Relaxed structures from a DFT study of Mo on Si's site at the Si core of the basal 90° Shockley partial in SiC (P63mc)

They can include metastable forms and reference structures, such as a clean host or a free molecule. Learned potentials proposed many of the starting structures, and made any amorphous part.

The defect in the dipole's cell (C448MoSi447, charge -1, net moment 1 μB), relaxed in r2SCAN:
896
Lattice="19.5304 -20.1947 -1.4829 17.7455 20.1947 1.5496 0 0 12.3107" pbc="T T T"
C 7.015 -2.981 -0.084
C 28.071 -2.628 -0.081
Si 5.338 -2.254 -0.103
C 19.117 -17.967 -0.029
Si 20.911 -17.344 -0.032
C 15.703 -15.412 -0.008
C 20.991 -15.449 -0.008
Si 17.472 -14.796 -0.004
Si 22.781 -14.825 -0.003
C 17.504 -12.903 0.016
C 22.817 -12.92 0.023
Si 15.737 -12.277 0.017
Si 21.043 -12.285 0.022
Si 26.39 -12.31 0.046
C 10.428 -10.419 0.025
C 15.735 -10.397 0.035
C 21.051 -10.391 0.04
Si 13.961 -9.782 0.034
Si 19.27 -9.76 0.041
Si 24.617 -9.746 0.049
C 8.647 -7.955 0.005
Si 10.419 -7.36 0.038
C 31.817 -5.312 0.031
Si 6.936 -4.855 -0.033
Si 28.158 -4.572 0.024
C 33.771 -2.808 -0.009
Si 32.006 -2.132 -0.013
C 26.398 -10.393 0.052
C 13.938 -7.902 0.052
C 19.245 -7.864 0.059
C 24.609 -7.832 0.062
C 29.972 -7.815 0.056
Si 15.692 -7.26 0.06
Si 21.016 -7.231 0.063
Si 26.392 -7.174 0.064
C 10.411 -5.51 0.061
C 15.639 -5.376 0.083
C 20.958 -5.341 0.082
C 26.366 -5.26 0.075
Si 12.137 -4.821 0.084
Si 17.386 -4.728 0.087
Si 22.727 -4.692 0.088
C 12.082 -2.935 0.131
C 17.269 -2.836 0.109
C 22.602 -2.801 0.111
Si 15.476 -2.219 0.121
Si 20.781 -2.187 0.109
Si 26.161 -2.068 0.092
C 15.248 -0.334 0.148
C 20.559 -0.304 0.125
Si 18.76 0.322 0.12
Si 10.32 -2.409 0.155
C 25.791 -0.228 0.226
Si 13.424 0.279 0.196
Si 24.025 0.363 0.156
C 9.897 -0.575 0.452
C 8.311 -0.559 1.101
C 29.767 -0.06 1.335
C 4.444 -2.877 1.448
Si 7.892 -2.393 1.442
C 2.941 -0.318 1.414
Si 4.766 0.293 1.366
C 4.945 2.185 1.431
Si 6.782 2.769 1.439
Si 18.258 -17.33 1.514
C 23.662 -15.47 1.532
C 18.337 -15.438 1.531
Si 14.835 -14.778 1.534
Si 20.116 -14.81 1.535
Si 7.767 -7.354 1.538
C 7.78 -5.498 1.521
C 31.11 -2.75 1.535
Si 2.721 -2.214 1.453
Si 34.688 -2.181 1.532
C 34.908 -0.287 1.503
Si 36.701 0.335 1.508
Si 31.502 0.425 1.454
C 31.624 2.307 1.51
Si 33.384 2.898 1.521
Si 28.167 3.009 1.528
C 6.824 4.678 1.494
C 28.179 4.864 1.548
Si 29.948 5.445 1.545
Si 10.429 10.447 1.546
C 15.801 12.311 1.532
C 21.101 12.281 1.534
Si 17.586 12.933 1.529
Si 22.872 12.884 1.535
Si 12.242 12.984 1.531
C 17.649 14.825 1.508
C 22.911 14.761 1.511
Si 14.106 15.493 1.506
Si 19.439 15.452 1.502
C 19.565 17.349 1.471
Si 17.823 17.997 1.473
C 14.858 -12.894 1.553
C 20.154 -12.912 1.557
C 25.49 -12.943 1.577
Si 13.091 -12.276 1.554
Si 18.385 -12.282 1.558
Si 23.713 -12.294 1.568
C 13.087 -10.408 1.569
C 18.388 -10.393 1.576
C 23.723 -10.39 1.583
Si 11.312 -9.811 1.567
Si 16.612 -9.766 1.577
Si 21.94 -9.754 1.583
Si 27.291 -9.74 1.594
C 11.3 -7.948 1.577
C 16.584 -7.876 1.596
C 21.921 -7.852 1.6
C 27.293 -7.812 1.601
Si 13.051 -7.301 1.592
Si 18.347 -7.243 1.601
Si 23.7 -7.209 1.604
Si 29.077 -7.152 1.593
C 13.016 -5.426 1.619
C 18.287 -5.356 1.622
C 23.652 -5.314 1.622
C 29.085 -5.2 1.586
Si 9.542 -4.92 1.601
Si 14.748 -4.753 1.627
Si 20.046 -4.714 1.626
Si 25.432 -4.644 1.626
Si 30.938 -4.63 1.568
C 19.922 -2.822 1.646
Si 18.117 -2.202 1.649
Mo 29.112 -2.002 1.573
C 10.51 2.086 1.648
C 15.934 2.203 1.646
C 21.243 2.228 1.635
C 26.435 2.37 1.619
Si 12.303 2.771 1.646
Si 17.698 2.837 1.634
Si 22.987 2.871 1.63
C 12.236 4.674 1.603
C 17.612 4.727 1.607
C 22.919 4.757 1.603
Si 8.629 5.291 1.561
Si 14.02 5.334 1.601
Si 19.379 5.364 1.601
Si 24.666 5.42 1.591
C 8.637 7.223 1.555
C 13.991 7.242 1.578
C 19.338 7.257 1.58
C 24.642 7.295 1.576
C 29.954 7.318 1.563
Si 12.204 7.869 1.57
Si 17.559 7.88 1.576
Si 22.87 7.889 1.576
Si 28.179 7.915 1.565
C 12.206 9.783 1.552
C 17.55 9.771 1.556
C 22.856 9.763 1.561
Si 15.777 10.41 1.551
Si 21.09 10.394 1.555
Si 26.397 10.375 1.565
C 9.558 -3.089 1.665
C 14.647 -2.86 1.658
C 25.325 -2.748 1.656
Si 12.865 -2.261 1.679
Si 23.469 -2.156 1.654
C 17.909 -0.316 1.662
C 23.201 -0.281 1.693
Si 16.1 0.309 1.677
Si 21.409 0.336 1.666
C 12.574 -0.377 1.762
Si 26.654 0.5 1.776
Si 10.704 0.186 1.891
Si 7.495 0.207 2.748
Si 28.873 0.516 2.836
C 5.626 -0.36 2.876
Si 20.91 -17.344 3.047
Si 6.936 -4.855 3.045
C 7.015 -2.981 2.994
Si 5.338 -2.254 2.975
C 32.29 -0.251 3.013
Si 2.084 0.322 2.963
Si 34.068 0.354 3.043
C 7.689 2.106 2.968
C 2.251 2.214 2.985
Si 4.062 2.828 2.978
Si 5.934 5.335 3.035
C 14.981 14.844 3.049
C 20.293 14.806 3.046
Si 22.073 15.42 3.042
Si 16.784 15.468 3.043
C 16.913 17.364 3.019
C 19.116 -17.968 3.05
C 15.694 -15.424 3.069
C 20.99 -15.45 3.07
Si 17.466 -14.802 3.073
Si 22.781 -14.826 3.076
C 17.501 -12.907 3.093
C 22.817 -12.921 3.101
Si 15.736 -12.278 3.095
Si 21.043 -12.286 3.1
Si 26.39 -12.31 3.123
C 10.428 -10.42 3.102
C 15.735 -10.398 3.112
C 21.051 -10.391 3.118
C 26.398 -10.394 3.129
Si 13.961 -9.782 3.112
Si 19.27 -9.76 3.119
Si 24.616 -9.747 3.126
C 8.647 -7.955 3.083
C 13.938 -7.902 3.129
C 19.245 -7.864 3.137
C 24.607 -7.835 3.14
C 29.972 -7.817 3.132
Si 10.419 -7.36 3.115
Si 15.692 -7.26 3.138
Si 21.016 -7.231 3.142
Si 26.389 -7.179 3.144
C 10.411 -5.51 3.139
C 31.817 -5.312 3.11
C 33.77 -2.808 3.087
Si 32.006 -2.134 3.069
C 34.225 2.246 3.059
C 29.005 2.389 3.053
Si 9.546 2.694 3.139
Si 30.77 2.936 3.053
C 9.529 4.629 3.118
C 14.934 4.712 3.146
C 20.273 4.736 3.144
C 25.547 4.82 3.129
C 30.814 4.814 3.08
Si 11.321 5.3 3.132
Si 16.709 5.354 3.141
Si 22.031 5.377 3.138
Si 27.302 5.458 3.094
C 11.311 7.224 3.11
C 16.67 7.253 3.118
C 21.995 7.265 3.118
C 27.294 7.322 3.103
Si 9.531 7.871 3.095
Si 14.884 7.876 3.113
Si 20.22 7.881 3.115
Si 25.52 7.905 3.111
C 9.536 9.793 3.084
C 14.882 9.775 3.094
C 20.207 9.766 3.097
C 25.51 9.769 3.105
Si 13.105 10.423 3.088
Si 18.439 10.403 3.092
Si 23.738 10.381 3.097
C 13.128 12.333 3.072
C 18.459 12.299 3.071
C 23.739 12.256 3.079
Si 14.921 12.949 3.068
Si 20.236 12.917 3.069
C 15.639 -5.377 3.161
C 20.958 -5.341 3.161
C 26.36 -5.269 3.159
Si 12.137 -4.821 3.161
Si 17.386 -4.728 3.165
Si 22.727 -4.692 3.166
Si 28.149 -4.583 3.152
C 12.082 -2.935 3.208
C 17.269 -2.836 3.186
C 22.603 -2.801 3.192
C 28.045 -2.66 3.239
Si 10.32 -2.409 3.233
Si 15.476 -2.219 3.198
Si 20.781 -2.187 3.187
Si 26.171 -2.077 3.224
C 15.248 -0.334 3.225
C 20.562 -0.304 3.202
Si 18.762 0.322 3.197
Si 24.049 0.365 3.238
C 13.243 2.172 3.197
C 18.6 2.215 3.176
C 23.864 2.256 3.173
Si 15.017 2.819 3.18
Si 20.355 2.849 3.169
Si 25.576 2.95 3.156
C 25.842 -0.218 3.317
Si 13.424 0.279 3.273
C 9.897 -0.575 3.529
C 8.311 -0.559 4.178
C 29.661 -0.204 4.428
Si 4.766 0.293 4.444
C 4.444 -2.877 4.526
Si 7.892 -2.393 4.519
Si 2.721 -2.214 4.531
C 2.942 -0.318 4.493
Si 31.435 0.383 4.531
C 4.945 2.184 4.509
Si 6.782 2.769 4.516
C 19.565 17.349 4.55
C 18.023 19.893 4.53
Si 18.251 -17.333 4.591
C 23.662 -15.47 4.61
C 18.334 -15.44 4.609
Si 14.834 -14.78 4.611
Si 20.114 -14.812 4.612
C 14.858 -12.895 4.63
C 20.153 -12.913 4.634
Si 13.09 -12.277 4.632
Si 18.383 -12.284 4.635
Si 23.713 -12.294 4.646
C 13.087 -10.408 4.647
Si 11.312 -9.811 4.644
Si 7.767 -7.354 4.615
C 7.78 -5.497 4.599
Si 30.926 -4.656 4.645
C 31.006 -2.759 4.616
Si 34.689 -2.182 4.616
Si 29.202 -2.052 4.628
C 34.906 -0.288 4.587
Si 36.7 0.335 4.589
C 31.595 2.275 4.588
Si 33.367 2.881 4.598
Si 28.167 3.011 4.607
C 6.824 4.678 4.572
C 28.179 4.865 4.624
Si 8.629 5.291 4.638
Si 29.948 5.445 4.623
C 8.637 7.223 4.633
C 29.954 7.317 4.64
Si 12.204 7.869 4.647
Si 28.179 7.915 4.642
C 12.206 9.783 4.629
C 17.55 9.771 4.634
C 22.856 9.763 4.639
Si 10.429 10.447 4.622
Si 15.777 10.41 4.629
Si 21.09 10.394 4.632
Si 26.397 10.375 4.643
C 15.801 12.311 4.61
C 21.101 12.281 4.612
Si 17.586 12.933 4.606
Si 22.872 12.884 4.612
Si 12.242 12.984 4.608
C 17.649 14.825 4.586
C 22.911 14.761 4.589
Si 14.106 15.492 4.587
Si 19.439 15.452 4.58
Si 17.823 17.997 4.553
C 25.49 -12.943 4.655
C 18.387 -10.395 4.654
C 23.724 -10.389 4.662
Si 16.611 -9.766 4.655
Si 21.94 -9.754 4.661
Si 27.29 -9.743 4.672
C 11.3 -7.948 4.654
C 16.584 -7.877 4.673
C 21.921 -7.852 4.678
C 27.293 -7.818 4.679
Si 13.051 -7.301 4.67
Si 18.347 -7.244 4.679
Si 23.7 -7.21 4.682
Si 29.079 -7.168 4.674
C 13.015 -5.426 4.696
C 18.287 -5.357 4.699
C 23.651 -5.314 4.701
C 29.092 -5.243 4.67
Si 9.542 -4.92 4.679
Si 14.748 -4.753 4.704
Si 20.045 -4.714 4.703
Si 25.428 -4.644 4.707
C 9.558 -3.089 4.743
C 14.646 -2.86 4.735
C 19.921 -2.822 4.723
Si 18.117 -2.202 4.726
Si 23.462 -2.156 4.739
C 17.909 -0.316 4.738
Si 21.411 0.336 4.741
C 10.51 2.086 4.725
C 15.933 2.203 4.723
C 21.244 2.229 4.712
C 26.431 2.383 4.703
Si 12.303 2.771 4.723
Si 17.698 2.837 4.711
Si 22.988 2.871 4.708
C 12.236 4.674 4.68
C 17.612 4.727 4.684
C 22.92 4.757 4.68
Si 14.02 5.334 4.679
Si 19.379 5.364 4.679
Si 24.666 5.42 4.667
C 13.991 7.242 4.655
C 19.338 7.257 4.657
C 24.643 7.294 4.653
Si 17.559 7.88 4.654
Si 22.87 7.889 4.653
C 25.305 -2.75 4.752
Si 12.865 -2.261 4.757
C 12.574 -0.377 4.839
C 23.207 -0.279 4.768
Si 16.1 0.309 4.754
Si 26.634 0.531 4.907
Si 10.704 0.186 4.968
Si 7.496 0.207 5.825
Si 28.835 0.539 5.922
C 5.627 -0.36 5.954
Si 2.084 0.322 6.042
C 7.689 2.106 6.046
C 19.112 -17.969 6.126
Si 20.908 -17.345 6.124
C 20.989 -15.45 6.147
C 15.693 -15.424 6.147
Si 6.936 -4.855 6.123
C 7.015 -2.981 6.071
Si 5.338 -2.254 6.053
Si 31.973 -2.146 6.146
C 32.255 -0.262 6.087
Si 34.048 0.349 6.118
C 2.25 2.214 6.063
C 34.214 2.241 6.136
C 29.011 2.392 6.127
Si 4.062 2.827 6.056
Si 30.769 2.938 6.132
Si 5.934 5.335 6.112
C 18.459 12.299 6.149
Si 14.921 12.948 6.146
Si 20.236 12.917 6.146
C 14.981 14.842 6.128
C 20.293 14.806 6.124
Si 22.073 15.42 6.119
Si 16.784 15.467 6.122
C 16.913 17.363 6.101
Si 17.465 -14.803 6.151
Si 22.78 -14.826 6.153
C 17.501 -12.908 6.171
C 22.817 -12.921 6.179
Si 15.736 -12.279 6.172
Si 21.042 -12.286 6.177
Si 26.39 -12.311 6.201
C 10.428 -10.419 6.18
C 15.735 -10.398 6.189
C 21.051 -10.391 6.195
C 26.399 -10.394 6.208
Si 13.961 -9.782 6.19
Si 19.27 -9.761 6.196
Si 24.618 -9.745 6.204
C 8.647 -7.955 6.16
C 13.938 -7.902 6.207
C 19.245 -7.865 6.215
C 24.612 -7.83 6.218
C 29.974 -7.825 6.212
Si 10.419 -7.361 6.193
Si 15.692 -7.261 6.215
Si 21.016 -7.231 6.219
Si 26.396 -7.172 6.22
C 10.411 -5.51 6.217
C 15.638 -5.377 6.239
C 20.957 -5.341 6.239
C 26.377 -5.253 6.233
C 31.815 -5.315 6.189
Si 12.137 -4.821 6.239
Si 17.385 -4.728 6.242
Si 22.725 -4.692 6.245
Si 28.177 -4.569 6.204
C 33.746 -2.809 6.156
C 28.166 -2.6 6.195
Si 9.546 2.694 6.216
Si 20.354 2.849 6.247
Si 25.571 2.958 6.24
C 9.53 4.629 6.196
C 14.934 4.711 6.223
C 20.273 4.737 6.221
C 25.545 4.825 6.208
C 30.815 4.814 6.157
Si 11.321 5.3 6.21
Si 16.709 5.354 6.218
Si 22.031 5.377 6.215
Si 27.301 5.458 6.171
C 11.311 7.223 6.188
C 16.67 7.253 6.196
C 21.995 7.265 6.195
C 27.294 7.322 6.18
Si 9.532 7.87 6.172
Si 14.885 7.875 6.191
Si 20.22 7.881 6.193
Si 25.52 7.905 6.189
C 9.537 9.793 6.162
C 14.882 9.774 6.171
C 20.207 9.766 6.175
C 25.51 9.768 6.182
Si 13.105 10.421 6.166
Si 18.439 10.403 6.169
Si 23.738 10.381 6.175
C 13.127 12.332 6.15
C 23.739 12.256 6.156
C 12.082 -2.935 6.286
C 17.267 -2.836 6.264
C 22.596 -2.801 6.271
Si 10.32 -2.409 6.311
Si 15.475 -2.219 6.276
Si 20.778 -2.187 6.265
Si 26.207 -2.071 6.279
C 15.248 -0.334 6.303
C 20.56 -0.304 6.276
Si 18.76 0.322 6.273
Si 24.037 0.364 6.321
C 13.242 2.172 6.274
C 18.599 2.215 6.253
C 23.862 2.257 6.253
Si 15.017 2.819 6.257
C 25.824 -0.221 6.408
Si 13.424 0.279 6.351
C 9.897 -0.575 6.607
C 8.311 -0.559 7.256
C 29.625 -0.187 7.513
Si 4.767 0.293 7.521
C 4.445 -2.877 7.604
Si 7.892 -2.393 7.597
Si 2.723 -2.214 7.608
C 2.943 -0.318 7.57
Si 31.414 0.385 7.611
C 4.945 2.184 7.586
Si 6.782 2.769 7.594
C 6.824 4.678 7.65
C 19.566 17.348 7.628
Si 17.823 17.996 7.632
C 18.023 19.892 7.608
Si 18.251 -17.333 7.668
C 23.662 -15.47 7.687
C 18.334 -15.44 7.686
Si 14.834 -14.779 7.69
Si 20.114 -14.812 7.69
C 14.858 -12.895 7.708
C 20.153 -12.913 7.712
C 25.49 -12.943 7.733
Si 13.09 -12.276 7.709
Si 18.383 -12.283 7.713
Si 23.714 -12.293 7.723
C 13.087 -10.408 7.724
C 18.387 -10.395 7.731
C 23.724 -10.388 7.738
Si 11.311 -9.811 7.722
Si 16.611 -9.766 7.732
Si 21.941 -9.754 7.738
Si 27.291 -9.742 7.75
C 11.3 -7.948 7.732
Si 7.767 -7.354 7.693
Si 13.051 -7.301 7.748
Si 29.079 -7.165 7.749
C 7.78 -5.497 7.676
C 29.092 -5.234 7.74
Si 30.925 -4.653 7.726
C 31.004 -2.755 7.698
Si 34.677 -2.183 7.689
Si 29.207 -2.038 7.682
C 34.895 -0.29 7.659
Si 36.695 0.334 7.664
C 31.592 2.276 7.666
Si 33.363 2.88 7.677
Si 28.167 3.009 7.687
C 28.179 4.863 7.701
Si 8.629 5.29 7.716
Si 24.665 5.423 7.746
Si 29.948 5.444 7.701
C 8.638 7.222 7.71
C 13.992 7.241 7.733
C 19.338 7.257 7.735
C 24.642 7.296 7.731
C 29.954 7.317 7.718
Si 12.205 7.868 7.725
Si 17.559 7.88 7.731
Si 22.869 7.889 7.731
Si 28.179 7.915 7.72
C 12.207 9.781 7.707
C 17.551 9.771 7.712
C 22.856 9.763 7.716
Si 10.43 10.443 7.701
Si 15.777 10.409 7.707
Si 21.089 10.394 7.71
Si 26.397 10.375 7.72
C 15.802 12.311 7.688
C 21.101 12.281 7.689
Si 17.586 12.932 7.684
Si 22.872 12.884 7.69
Si 12.242 12.98 7.687
C 17.65 14.824 7.664
C 22.911 14.761 7.667
Si 14.102 15.489 7.663
Si 19.44 15.451 7.658
C 16.584 -7.876 7.751
C 21.923 -7.851 7.755
C 27.294 -7.815 7.756
Si 18.347 -7.244 7.756
Si 23.702 -7.207 7.759
C 13.015 -5.426 7.774
C 18.286 -5.357 7.777
C 23.656 -5.31 7.777
Si 9.542 -4.92 7.757
Si 14.748 -4.753 7.782
Si 20.044 -4.714 7.781
Si 25.437 -4.641 7.78
C 9.558 -3.089 7.821
C 14.646 -2.86 7.813
C 19.917 -2.822 7.8
C 25.333 -2.747 7.81
Si 12.865 -2.261 7.835
Si 18.114 -2.201 7.803
Si 23.469 -2.155 7.809
C 17.908 -0.316 7.815
C 23.192 -0.28 7.844
Si 16.099 0.309 7.831
Si 21.404 0.336 7.817
C 10.51 2.086 7.803
C 15.933 2.203 7.801
C 21.242 2.229 7.789
C 26.429 2.382 7.781
Si 12.303 2.771 7.801
Si 17.697 2.837 7.788
Si 22.985 2.872 7.787
C 12.237 4.674 7.758
C 17.612 4.727 7.761
C 22.918 4.758 7.758
Si 14.02 5.334 7.756
Si 19.379 5.364 7.756
C 12.574 -0.377 7.917
Si 10.704 0.186 8.046
Si 26.616 0.528 7.998
Si 7.496 0.207 8.903
C 5.627 -0.36 9.032
Si 28.811 0.543 9.036
C 7.015 -2.981 9.149
Si 5.338 -2.255 9.13
Si 2.084 0.321 9.117
C 7.689 2.106 9.123
C 2.251 2.214 9.139
Si 4.062 2.827 9.133
C 19.116 -17.967 9.202
Si 20.91 -17.344 9.2
C 15.695 -15.422 9.225
C 20.99 -15.45 9.224
Si 17.466 -14.801 9.229
Si 22.781 -14.825 9.23
C 17.501 -12.907 9.248
Si 15.737 -12.277 9.25
C 8.647 -7.955 9.238
Si 6.936 -4.855 9.2
C 33.746 -2.808 9.234
C 28.166 -2.593 9.24
Si 31.973 -2.143 9.225
C 32.249 -0.259 9.16
Si 34.045 0.35 9.192
C 34.214 2.241 9.213
C 29.01 2.396 9.208
Si 30.767 2.938 9.213
C 30.814 4.815 9.235
Si 5.934 5.335 9.19
Si 27.3 5.459 9.249
C 9.537 9.791 9.24
C 14.882 9.774 9.249
Si 13.105 10.421 9.244
Si 18.439 10.403 9.247
C 13.128 12.331 9.228
C 18.459 12.298 9.226
C 23.739 12.256 9.234
Si 14.921 12.948 9.224
Si 20.236 12.917 9.224
C 14.98 14.843 9.205
C 20.294 14.806 9.201
Si 22.074 15.42 9.197
Si 16.783 15.467 9.199
C 16.906 17.364 9.174
C 22.817 -12.92 9.256
Si 21.043 -12.286 9.254
Si 26.39 -12.31 9.279
C 10.428 -10.42 9.258
C 15.735 -10.397 9.267
C 21.051 -10.391 9.272
C 26.399 -10.394 9.285
Si 13.961 -9.782 9.267
Si 19.27 -9.76 9.273
Si 24.618 -9.744 9.281
C 13.938 -7.902 9.284
C 19.245 -7.864 9.292
C 24.612 -7.829 9.295
C 29.974 -7.823 9.287
Si 10.419 -7.361 9.271
Si 15.692 -7.26 9.293
Si 21.016 -7.231 9.296
Si 26.397 -7.171 9.298
C 10.411 -5.51 9.294
C 15.638 -5.376 9.316
C 20.957 -5.341 9.315
C 26.378 -5.252 9.31
C 31.815 -5.313 9.267
Si 12.137 -4.821 9.317
Si 17.385 -4.728 9.32
Si 22.726 -4.692 9.32
Si 28.177 -4.564 9.275
C 17.268 -2.836 9.342
C 22.596 -2.801 9.339
Si 20.777 -2.187 9.339
Si 26.201 -2.067 9.35
C 18.598 2.215 9.331
C 23.859 2.257 9.329
Si 9.546 2.694 9.294
Si 15.017 2.819 9.335
Si 20.353 2.85 9.324
Si 25.569 2.959 9.319
C 9.53 4.629 9.273
C 14.934 4.711 9.301
C 20.273 4.737 9.299
C 25.544 4.826 9.285
Si 11.321 5.3 9.287
Si 16.709 5.354 9.296
Si 22.03 5.378 9.294
C 11.311 7.223 9.266
C 16.671 7.253 9.273
C 21.995 7.265 9.273
C 27.294 7.323 9.256
Si 9.531 7.87 9.251
Si 14.885 7.875 9.269
Si 20.22 7.881 9.271
Si 25.519 7.906 9.267
C 20.207 9.766 9.252
C 25.51 9.769 9.26
Si 23.738 10.381 9.253
C 12.082 -2.935 9.364
Si 10.32 -2.409 9.388
Si 15.476 -2.219 9.354
C 15.248 -0.333 9.381
C 20.556 -0.304 9.354
Si 13.424 0.279 9.428
Si 18.758 0.322 9.351
Si 24.022 0.362 9.396
C 13.243 2.172 9.352
C 25.792 -0.226 9.479
C 9.897 -0.575 9.685
C 8.311 -0.559 10.334
C 2.942 -0.318 10.647
C 29.64 -0.184 10.603
Si 4.766 0.293 10.599
Si 18.258 -17.329 10.744
C 4.444 -2.877 10.681
Si 7.892 -2.393 10.675
Si 2.721 -2.214 10.685
Si 29.209 -2.03 10.741
C 34.907 -0.289 10.728
Si 36.7 0.335 10.737
Si 31.426 0.387 10.697
C 4.945 2.184 10.663
C 31.596 2.278 10.745
Si 6.782 2.769 10.672
C 6.824 4.678 10.727
C 17.65 14.824 10.74
C 22.911 14.761 10.745
Si 14.102 15.49 10.741
Si 19.44 15.451 10.735
C 19.566 17.348 10.703
Si 17.823 17.996 10.705
C 18.024 19.892 10.681
C 23.662 -15.47 10.765
C 18.337 -15.437 10.764
Si 14.837 -14.775 10.767
Si 20.116 -14.81 10.767
C 14.859 -12.892 10.786
C 20.154 -12.911 10.789
C 25.49 -12.943 10.81
Si 13.091 -12.276 10.787
Si 18.385 -12.282 10.79
Si 23.714 -12.293 10.8
C 13.087 -10.408 10.802
C 18.388 -10.393 10.808
C 23.724 -10.388 10.816
Si 11.311 -9.811 10.8
Si 16.611 -9.766 10.81
Si 21.94 -9.754 10.815
Si 27.29 -9.741 10.827
C 11.3 -7.948 10.81
C 16.584 -7.876 10.829
C 21.922 -7.852 10.832
C 27.294 -7.815 10.834
Si 7.767 -7.354 10.771
Si 13.051 -7.301 10.825
Si 18.347 -7.243 10.834
Si 23.7 -7.209 10.837
Si 29.079 -7.163 10.824
C 7.78 -5.497 10.754
C 29.093 -5.235 10.812
Si 9.542 -4.92 10.835
Si 30.926 -4.65 10.805
C 31.007 -2.751 10.778
Si 34.69 -2.182 10.761
Si 33.367 2.882 10.755
Si 28.164 3.016 10.763
C 12.237 4.674 10.836
C 17.612 4.727 10.84
C 22.918 4.758 10.836
C 28.178 4.869 10.777
Si 8.629 5.291 10.794
Si 14.02 5.334 10.834
Si 19.379 5.364 10.834
Si 24.665 5.421 10.825
Si 29.948 5.447 10.779
C 8.637 7.222 10.789
C 13.992 7.241 10.811
C 19.338 7.257 10.813
C 24.642 7.295 10.809
C 29.954 7.319 10.795
Si 12.205 7.868 10.803
Si 17.559 7.88 10.809
Si 22.87 7.889 10.809
Si 28.179 7.915 10.798
C 12.207 9.781 10.785
C 17.551 9.771 10.79
C 22.856 9.763 10.794
Si 10.43 10.444 10.778
Si 15.777 10.409 10.784
Si 21.09 10.394 10.788
Si 26.396 10.375 10.798
C 15.802 12.31 10.765
C 21.101 12.281 10.767
Si 17.586 12.932 10.762
Si 22.872 12.884 10.768
Si 12.242 12.981 10.765
C 13.015 -5.426 10.852
C 18.287 -5.356 10.854
C 23.651 -5.314 10.853
Si 14.748 -4.753 10.86
Si 20.045 -4.713 10.858
Si 25.429 -4.643 10.854
C 9.558 -3.089 10.899
C 14.646 -2.86 10.891
C 19.921 -2.821 10.878
C 25.304 -2.753 10.87
Si 12.865 -2.261 10.912
Si 18.117 -2.201 10.881
Si 23.458 -2.155 10.879
C 17.909 -0.316 10.894
C 23.183 -0.281 10.922
Si 16.1 0.309 10.91
Si 21.4 0.336 10.896
C 10.51 2.086 10.881
C 15.933 2.203 10.879
C 21.24 2.229 10.867
C 26.43 2.382 10.855
Si 12.303 2.771 10.879
Si 17.697 2.837 10.867
Si 22.984 2.872 10.864
C 12.574 -0.377 10.995
Si 26.629 0.519 11.043
Si 10.704 0.186 11.124
Si 7.495 0.207 11.981
C 5.626 -0.36 12.109
Si 28.84 0.556 12.127
C 32.295 -0.251 12.228
Si 2.084 0.322 12.195
C 7.689 2.106 12.201
C 2.251 2.214 12.217
Si 4.062 2.828 12.211
C 16.914 17.363 12.248
Si 34.07 0.354 12.264
C 34.226 2.246 12.289
C 29.013 2.417 12.28
Si 30.773 2.945 12.29
C 30.818 4.822 12.313
Si 5.934 5.335 12.268
Si 27.301 5.457 12.328
C 11.311 7.223 12.343
C 27.294 7.322 12.336
Si 9.531 7.871 12.328
Si 14.885 7.875 12.346
Si 20.22 7.881 12.349
Si 25.52 7.905 12.345
C 9.537 9.793 12.318
C 14.882 9.774 12.327
C 20.207 9.766 12.33
C 25.51 9.769 12.338
Si 13.105 10.422 12.321
Si 18.439 10.403 12.325
Si 23.738 10.381 12.33
C 13.128 12.332 12.306
C 18.459 12.299 12.304
C 23.739 12.256 12.312
Si 14.921 12.948 12.301
Si 20.236 12.917 12.302
C 14.982 14.842 12.281
C 20.293 14.806 12.279
Si 22.073 15.42 12.274
Si 16.784 15.467 12.275
C 13.243 2.172 12.43
C 18.599 2.215 12.409
C 23.859 2.256 12.405
Si 9.546 2.694 12.372
Si 15.017 2.819 12.413
Si 20.353 2.849 12.403
Si 25.572 2.952 12.393
C 9.529 4.629 12.351
C 14.934 4.711 12.379
C 20.273 4.737 12.377
C 25.546 4.822 12.364
Si 11.321 5.3 12.365
Si 16.709 5.354 12.374
Si 22.031 5.377 12.371
C 16.67 7.253 12.351
C 21.995 7.265 12.351
C 18.023 19.893 13.759
